formula & symmetry & system & method & remark & photon energy at α = 1 × 10⁴ cm⁻¹ [eV] \\
\hline
Fe$_2$CoAs$_2$P$_4$ & P2$_1$/c, #14 & gap: HSE06, wavelength: 248, thickness: 500 & r²SCAN with independent particles and HSE06's gap, where absorption reaches 1 per μm & by direct transitions alone, 0.43 eV above the indirect gap & 1.45 \\
SnMoO$_4$ & I4$_1$/a, #88 & - & r²SCAN with independent particles and HSE06's gap, where absorption reaches 1 per μm & by direct transitions alone, 0.21 eV above the indirect gap & 2.65 \\
Mg$_3$As$_2$I$_{12}$ & P622, #177 & - & r²SCAN with independent particles and HSE06's gap, where absorption reaches 1 per μm & - & 3.65 \\
Li$_2$Sr$_5$Ca$_{10}$Si$_4$S$_{18}$ & P3m1, #156 & - & r²SCAN+rVV10 with independent particles and HSE06's gap, where absorption reaches 1 per μm & - & 1.80 \\